Computed values

MgFe2NbO6 (P1) by r2SCAN+U -> me* (21° from [100]) 5.8 m_0, conduction-band effective mass at 11° to the b direction 6.8 m_0, effective electron mass at 8° to the ab-plane normal 18 m_0